LuZrOs2 in Fm-3m, #225 was studied in r2SCAN, where its formation energy equals -0.45 eV per atom. La3BiO4I4 in Pmm2, #25 was studied in r2SCAN, where its formation energy equals -2.57 eV per atom. Within r2SCAN, TiNiPt2 in Cmcm, #63 is found to have a formation energy of -0.82 eV per atom. K4GeO4 in P-1 was studied in r2SCAN, where its formation energy equals -1.82 eV per atom. KTlBr2 in R-3m, #166 was studied in r2SCAN+rVV10, where its formation energy equals -1.45 eV per atom. Ba3GeO in Pm-3m, #221 was studied in PBE, where its formation energy equals -1.30 eV per atom. Within r2SCAN+rVV10, CaYCuI6 in P312 is found to have a formation energy of -1.31 eV per atom. LaTe in Pm-3m was studied in PBE, where its formation energy equals -1.46 eV per atom. Measurements on LaTe (Fm-3m) find a formation enthalpy of -279.2 kJ/mol (298 K, Knudsen effusion mass spectrometry). Within r2SCAN, Ac2ZrSe5 in Pnma is found to have a formation energy of -2.10 eV per atom. Within PBE, NaCl-type ThP is found to have a formation energy of -1.58 eV per atom. In experiments on it, the formation enthalpy is -361.3 kJ/mol, or -1.872 eV/atom (298 K, relative to white phosphorus). Ba2DyCu4O8 in Cmmm, #65 was studied in r2SCAN, where its formation energy equals -1.91 eV per atom. Within r2SCAN, Cs2Mg2W3O12 in P2_13, #198 is found to have a formation energy of -2.56 eV per atom. Within r2SCAN+rVV10, LaTiGe in I4/mmm, #139 is found to have a formation energy of -0.73 eV per atom. Within rev-vdW-DF2, Tl2SrXeSe2 in R-3m, #166 is found to have a formation energy of -0.89 eV per atom. BaAc3 in Pm-3m, #221 was studied in PBE, where its formation energy equals 0.07 eV per atom. Within r2SCAN, Ge8H in R-3m (no spin) is found to have a formation energy of 0.18 eV per atom.